DFT results

With r2SCAN, we obtain for the strontium aluminum silicide Sr2Al3Si [Pmm2, #25] an absorptive part ε_2 of the interband dielectric function averaged from 800 to 2500 nm of 9.2.